First-principles data

Bi$_{2}$ZnO$_{6}$ (space group P4$_{2}$/mnm) was studied in r²SCAN, where its colour CIELAB (L*) equals 53, its colour CIELAB (a*) equals 1, its colour CIELAB (b*) equals -1 and its colour CIELAB (C*) equals 2. Within r2SCAN+rVV10, C$_{10}$H$_{26}$IKN$_{2}$O$_{6}$ (space group P$\bar{1}$) is found to have a calculated least direct gap of 5.11 eV and a calculated band gap with spin-orbit coupling of 4.81 eV. Bi2TeS2 (space group R-3m) was studied in r2SCAN+rVV10, where its formation energy equals -0.31 eV/atom. HfPd$_{8}$Sn$_{2}$ (space group C2/m) was studied in r²SCAN, where its electrons per atom (filled shells, Hf 5d) equals 2.7, its band centre from the Fermi level (filled shells, Hf 5d) equals -3.03 eV, its electrons per atom (filled shells, Pd 4d) equals 9.3, its band centre from the Fermi level (filled shells, Pd 4d) equals -2.95 eV, its electrons per atom (filled shells, Sn 5s) equals 1.4 and its band centre from the Fermi level (filled shells, Sn 5s) equals -7.94 eV. NbV3C2 (space group Imma) was studied in r²SCAN, where its reflectance (450 nm) equals 51 %, its reflectance (550 nm) equals 53 %, its reflectance (633 nm) equals 53 % and its reflectance (650 nm) equals 53 %. Within r²SCAN, LaY$_{14}$Mg (space group Amm2) is found to have a nearest neighbours (Y–Mg) of 3.30 Å, a nearest neighbours (Y–Y) of 3.40 Å and a nearest neighbours (La–Y) of 3.51 Å. Within r2SCAN+rVV10, C$_{40}$H$_{24}$N$_{2}$Ni$_{2}$O$_{10}$ (space group P$\bar{1}$) is found to have a shear modulus of 5.5 GPa, a Young's modulus of 14.8 GPa, a Poisson ratio of 0.33, a density of 1.53 g/cm³, a hydrostatic bulk modulus of 9.9 GPa and a universal anisotropy index of 13. Sn$_{3}$Se$_{2}$S (space group Immm) was studied in r2SCAN+rVV10, where its colour CIELAB (L*) equals 82, its colour CIELAB (a*) equals 0.00, its colour CIELAB (b*) equals -5 and its colour CIELAB (C*) equals 5. Within r²SCAN, La$_{2}$Pd$_{4}$GeSb$_{3}$ (space group P$\bar{4}$m2) is found to have an absorption of a small sphere in water (400 to 700 nm) of 19 μm²/μm³ and an absorption of a small sphere in water (700 to 1350 nm) of 8.1 μm²/μm³. UCuPN (space group P4/nmm) was studied in r²SCAN, where its states at Fermi level with spin-orbit coupling equals 0.37 per eV per atom. Within r2SCAN+rVV10, Cs$_{6}$Ho$_{21}$Te$_{34}$Cl (space group C2/m) is found to have a mean Bader basin volume (Cs) of 42.5 Å³, a mean Bader basin volume (Ho) of 17.1 Å³, a mean Bader basin volume (Te) of 46.4 Å³ and a mean Bader basin volume (Cl) of 43.2 Å³. Within r²SCAN, TaPd4In (space group C2/m) is found to have an electrons per atom (filled shells, Ta 5d) of 3.7, a band centre from the Fermi level (filled shells, Ta 5d) of -2.94 eV, an electrons per atom (filled shells, Pd 4d) of 9.3, a band centre from the Fermi level (filled shells, Pd 4d) of -3.24 eV, an electrons per atom (filled shells, In 5s) of 1.0 and a band centre from the Fermi level (filled shells, In 5s) of -6.56 eV.